Computed values

Formula, Symmetry, System, Functional, Remark, α at λ = 1550 nm [per μm], Maximum theoretical power conversion efficiency (PCE) of a solar absorber layer 500 nm thick [%]
KGa3, #119, "gap: HSE06, wavelength: 1550, thickness: 500", r2SCAN with independent particles and HSE06's gap, on HSE06's gap, 4.63, 17.1